r²SCAN predicts that Pt5PbSi (No. 123) has a width of hyperbolic range of 0.00 eV and a mean interband ε2 from 800 to 2500 nm of 33.